Calculated properties

vdW-DF2 gives IrPt (No. 221) a density of states within about 0.2 eV of the Fermi level of 1.685 states/eV per atom, a mean Fermi velocity of 3.486 10⁵ m/s and an energy relative to the I41/amd structure of 233.7 meV/atom.

v2-sregTM gives Fe3Zn (Fm-3m) a density of states within about 0.2 eV of the Fermi level of 0.926 states/eV per atom, a mean Fermi velocity of 2.456 10⁵ m/s, a spin polarisation near the Fermi level of -57.54 % and a largest spin moment on one atom of 2.497 μB.

HSE12s gives W2Co3PtNi2 (Pmm2) a density of states within about 0.2 eV of the Fermi level of 0.409 states/eV per atom.

DFT-PBEsol predicts that CrV$_{2}$NbN$_{4}$ (No. 12) has a density of states within about 0.2 eV of the Fermi level of 0.580 states/eV per atom, a spin polarisation near the Fermi level of 17.15 % and a largest spin moment on one atom of 2.090 μB.

rMS-RPBEl gives Au2Pt7 (P-31m) (on the lattice of Ru2Pt7) a density of states within about 0.2 eV of the Fermi level of 1.210 states/eV per atom.

BEEF-vdW predicts that SnCu$_{2}$SbBi$_{2}$ (No. 8) has a density of states within about 0.2 eV of the Fermi level of 0.347 states/eV per atom.

DFT (LDA) predicts that Ge$_{2}$Mg$_{2}$SeTe$_{3}$ (No. 156) has a density of states within about 0.2 eV of the Fermi level of 0.155 states/eV per atom.

DFT (LDA) predicts that Au2AgCu2Ga2 (C2/m) has a density of states within about 0.2 eV of the Fermi level of 0.257 states/eV per atom.